Simulation summary

Cu2HgSnS3Te in Cm, no. 8, substitutional selenium impurity at the sulfur site (Se_S) (site 2 of 2), 1 out of 12 by r²SCAN -> density of states N(E) averaged over approximately E_F ± 0.4 eV 0.129 states/eV per atom